Formula & System & Theory & Remark & Result \\
\hline
polar orthorhombic (Pca21) ZrO2 with Ge on 6.25% of the cation sites & clamped to the polar phase's (001) plane at 0% biaxial strain, in its own lowest orientation, one quasi-random Zr30Ge2O64 cell & r2SCAN+rVV10 & - & mean net Bader charge of Ge 2.52 e; mean net Bader charge of Zr 2.69 e; mean net Bader charge of O -1.34 e \\
tetragonal ZrO₂:Ge (P42/nmc, Ge at 25% of cations) & stress-free, one quasi-random Zr24Ge8O64 cell & r2SCAN+rVV10 & the tetragonal cell is distorted, and is tetragonal only on average & mean net Bader charge of Ge 2.51 e; mean net Bader charge of Zr 2.69 e; mean net Bader charge of O -1.32 e \\
antipolar orthorhombic (Pbca) Hf0.5Zr0.5O2 with Ge on 6.25% of the cation sites & clamped to the polar phase's (001) plane at +2% biaxial strain, in its own lowest orientation, one quasi-random Hf15Zr15Ge2O64 cell & r2SCAN+rVV10 & - & mean net Bader charge of Ge 2.46 e; mean net Bader charge of Hf 2.73 e; mean net Bader charge of Zr 2.69 e; mean net Bader charge of O -1.35 e \\
antipolar o-Hf₀.₅Zr₀.₅O₂ (Pbca) with Ge substituted at 18.8% of the cation sites & stress-free, one quasi-random Hf13Zr13Ge6O64 cell & r2SCAN+rVV10 & - & mean net Bader charge of Ge 2.50 e; mean net Bader charge of Hf 2.73 e; mean net Bader charge of Zr 2.69 e; mean net Bader charge of O -1.34 e \\
random diamond-cubic Ge0.833Sn0.167 alloy & - & r2SCAN & - & mean Bader charge per Ge atom -0.06 e; mean Bader charge per Sn atom 0.28 e \\
Pbca ZrO₂ doped with 3.12% Ge on the cation sublattice plus 3.12% uncompensated vacancies on the O sublattice & stress-free, one quasi-random Zr31GeO62 cell & r2SCAN+rVV10 & - & mean net Bader charge of Ge 0.45 e; mean net Bader charge of Zr 2.67 e; mean net Bader charge of O -1.34 e \\
antipolar orthorhombic (Pbca) ZrO2 with Ge on 3.12% of the cation sites & stress-free, one quasi-random Zr31GeO64 cell & r2SCAN+rVV10 & - & mean net Bader charge of Ge 2.48 e; mean net Bader charge of Zr 2.69 e; mean net Bader charge of O -1.34 e \\